Simulation summary

Formula; Symmetry; Case; Method; Result
Pd4Au4Ag; No. 139; (100) facet, 16.9 Å thick film; r2SCAN; "mean NN distance 2.782 Å; z_max − z_min of the slab's atomic positions 15.49 Å; shortest interatomic distance 2.679 Å"
Ga3B15P16O2; No. 143; large pair separation; HSE06; DOS near E_F (about ±0.4 eV) 0.082 states/eV per atom